Computed values

Compound & Space group & Case & Method & Remark & Result \\
\hline
In2AlP3 & P21 & neutral In vacancy (site 1 of 2), 24-atom cell & r2SCAN & doubtful & M$_{tot}$ per cell 0.997 μB \\
ZnMg$_{6}$CaO$_{8}$ & P4/mmm, tetragonal & neutral missing Mg atom (site 1 of 3), 32-site supercell & PBEsol & doubtful: the moment doesn't fit the electron count, so bands are partly filled on this k-mesh & M$_{tot}$ per cell 1.778 μB; largest atomic spin magnetic moment 0.193 μB \\
Y$_{2}$SrF$_{8}$ & P4/mmm, tetragonal & neutral missing F atom, 33-site supercell & r2SCAN & - & M$_{tot}$ per cell 1 μB; largest atomic spin magnetic moment 0.065 μB \\
SnAg$_{2}$BeS$_{4}$ & I-4, tetragonal & substitutional vanadium on the Sn site, sublattice concentration 1/4 & rMGGAC & - & M$_{tot}$ per cell 1 μB; largest atomic spin magnetic moment 1.149 μB \\
MnLaSiN & P4/nmm, tetragonal & substitutional vanadium on the Mn site, sublattice concentration 1/8 & HSE06 & doubtful & M$_{tot}$ per cell 15.74 μB; largest atomic spin magnetic moment 3.735 μB \\
delafossite CuLaO$_{2}$ & - & substitutional Pd on the Cu site, sublattice concentration 1/8 & HSE06 & - & M$_{tot}$ per cell 1 μB; largest atomic spin magnetic moment 0.679 μB \\
Li4Cl3Br & Pm-3m & Mg substituting for Li (next to 6 Cl), 1 in 32 & r2SCAN & - & M$_{tot}$ per cell 1 μB; largest atomic spin magnetic moment 0.218 μB; median optical transition energy E$_{med}$ 10.26 eV \\
ilmenite NiTiO3 & R-3 & Nb substituting for Ti, 1 in 8 & mBEEF & not the ground state & M$_{tot}$ per cell 15 μB; largest atomic spin magnetic moment 1.632 μB \\
ZnCd$_{2}$S$_{2}$Se & P3m1, trigonal & neutral F at an interstitial site, 24-site supercell & WC & doubtful & M$_{tot}$ per cell 0.000 μB; largest atomic spin magnetic moment 0.000 μB \\
ReVMo$_{2}$Te$_{8}$ & Imm2, orthorhombic & neutral interstitial Mo, 24-site supercell & rVV10 & doubtful: the moment doesn't fit the electron count, so bands are partly filled on this k-mesh & M$_{tot}$ per cell 1.008 μB; largest atomic spin magnetic moment 1.071 μB \\
antifluorite CoLi$_{6}$O$_{4}$ & - & substitutional Mn on the Li site (site 2 of 2), doped with 8.33% manganese & r2SCAN & - & M$_{tot}$ per cell 10 μB; largest atomic spin magnetic moment 3.732 μB \\
SnZnAg$_{2}$S$_{4}$ & I-42m, tetragonal & substitutional Ru on the Ag site, sublattice concentration 1/10 & DD-r2SCANH & - & M$_{tot}$ per cell 3 μB; largest atomic spin magnetic moment 2.452 μB \\
In$_{2}$CdSe$_{4}$ & I-42m, tetragonal & neutral missing In atom (site 2 of 2), 28-site supercell & SCAN+rVV10 & - & M$_{tot}$ per cell 1 μB; largest atomic spin magnetic moment 0.245 μB \\
cubic MnCsCl$_{3}$ & - & substitutional Bi on the Mn site, sublattice concentration 1/8 & r2SCAN & - & M$_{tot}$ per cell 4 μB; largest atomic spin magnetic moment 4.554 μB \\
ZnCoSr$_{2}$O$_{2}$Se$_{2}$ & Cm, monoclinic & substitutional F on the O site (next to 1 Zn), sublattice concentration 1/8 & r2SCAN & doubtful & M$_{tot}$ per cell 0.333 μB; largest atomic spin magnetic moment 2.214 μB \\
Mo$_{3}$Ni$_{2}$O$_{8}$ & P6$_{3}$mc, hexagonal & substitutional Nb on the Mo site, sublattice concentration 1/6 & PBEsol & doubtful: the moment doesn't fit the electron count, so bands are partly filled on this k-mesh & M$_{tot}$ per cell 6.888 μB; largest atomic spin magnetic moment 1.447 μB \\
SnGe$_{2}$Si$_{3}$N$_{8}$ & Imm2, orthorhombic & neutral missing N atom (next to 2 Ge and 2 Si), 28-site supercell & PBEsol & doubtful & M$_{tot}$ per cell 0.121 μB; largest atomic spin magnetic moment 0.015 μB \\
trirutile Ta$_{2}$ZnO$_{6}$ & - & substitutional Te on the Ta site, sublattice concentration 1/8 & r2SCAN & doubtful & M$_{tot}$ per cell 0.334 μB; largest atomic spin magnetic moment 0.069 μB \\
Ba2AuO2I & R-3m & neutral Au vacancy, 24-atom cell & LDA & - & M$_{tot}$ per cell 1.006 μB; largest atomic spin magnetic moment 0.078 μB \\
CoC$_{4}$N$_{2}$H$_{4}$Cl$_{2}$ & - & neutral missing C atom in a sheet, 26-site supercell & r2SCAN+rVV10 & - & M$_{tot}$ per cell 6 μB; largest atomic spin magnetic moment 2.612 μB \\
NiCoY$_{2}$O$_{6}$ & R-3, rhombohedral & substitutional Zn on the Ni site, sublattice concentration 1/4 & AK13 & doubtful: the moment doesn't fit the electron count, so bands are partly filled on this k-mesh & M$_{tot}$ per cell 9.88 μB; largest atomic spin magnetic moment 1.516 μB \\
zircon-type ZrSiO$_{4}$ & - & substitutional W on the Si site, sublattice concentration 1/6 & mBEEF & - & M$_{tot}$ per cell 2 μB; largest atomic spin magnetic moment 1.332 μB \\
ordered W$_{0.5}$Mo$_{0.5}$S$_{2}$ & R3m, rhombohedral & substitutional Al on the Mo site (site 2 of 2), doped with 16.7% aluminum & rVV10 & doubtful & M$_{tot}$ per cell 0.272 μB; largest atomic spin magnetic moment 0.077 μB \\
Ga$_{2}$InP$_{3}$ & Pmn2$_{1}$, orthorhombic & neutral Ga-on-P antisite defect (next to 1 Ga and 3 In), 24-site supercell & GAM & doubtful & M$_{tot}$ per cell 0.243 μB; largest atomic spin magnetic moment 0.035 μB \\